Computed values

crystal & space group & system & theory & remark & result & measured \\
\hline
trigonal Mg2CdZn3Se6 & P3m1 & - & PBEsol & - & effective mass of electrons 0.11 m₀ & - \\
NaCu3O2 & P2 & - & PBEsol & doubtful & static k value 12.3 & - \\
gamma-H4NBr & P4/nmm & - & HSE06+BSE & - & Eb^exc of the direct-exciton ground state 0.573 eV; first bright exciton energy EX 5.104 eV; refractive index at 589 nm including excitonic effects 1.863 & H4NBr (solid, Pm-3m): refractive index = 1.711 (at 589 nm, cubic) \\
InAlTe3 & R32 & - & LDA & - & average DOS within approximately ±0.2 eV of the Fermi level 0.113 states/eV per atom & - \\
monoclinic InGa5Te3Se3 & Cm & - & HLE17 & - & effective mass of electrons 0.33 m₀ & - \\
trigonal NiWTe & P3m1 & - & optB88-vdW & - & average volume per atom 18.2 Å^3/atom & - \\
rhombohedral Zr3Se2S & R32 & - & WC & - & average volume per atom 19.1 Å^3/atom & - \\
InBSb2 & P-4m2 & - & AM05 & - & calculated Eg 0.00 eV & - \\
orthorhombic Ga3AlPBi3 & Amm2 & - & PBEsol & - & B0 47 GPa & - \\
tetragonal CuAu2InSb2 & P-4m2 & - & r²SCAN-L & - & average DOS within approximately ±0.2 eV of the Fermi level 0.350 states/eV per atom & - \\
Y3ZnCu2 & P4/mmm & - & PBEsol & - & wavenumber of the lowest-lying optical phonon at the Brillouin zone centre (negative if imaginary) 73.29 cm^-1; phonon-induced electrical resistivity parallel to the basal plane at 300 K 30.93 μΩ·cm; phonon-limited electrical resistivity ρc at 300 K 38.41 μΩ·cm; EPC constant λ 0.423; 300 K electron mean free path 4.421 nm & - \\
Sr2Au & I4/mcm & - & r2SCAN & - & phonon-induced electrical resistivity parallel to the basal plane at 300 K 30.59 μΩ·cm; phonon-limited electrical resistivity ρc at 300 K 26.72 μΩ·cm; EPC constant λ 0.311; 300 K electron mean free path 7.595 nm & - \\
rhombohedral Mg3ZnSi2O8 & R-3m & - & r2SCAN & - & theoretical density 4.056 g/cm3; average nearest-neighbor distance 1.778 Å; unit-cell parameter a 5.736 Å; unit-cell parameter c 13.90 Å; mean distance between the silicon site and the 4 closest atoms 1.662 Å & - \\
Rb4HCl2Br & P2/m & +1% uniaxial strain along [100] & B1WC & - & average volume per atom 35.3 Å^3/atom & - \\
tetragonal ScZrV2Bi2 & I4mm & lattice fixed to that of ScZrV2Sb2 & HSE12s & - & average DOS within approximately ±0.2 eV of the Fermi level 0.454 states/eV per atom & - \\
monoclinic Y2InCu3O6 & C2/m & - & PBEsol & - & B0 128 GPa & - \\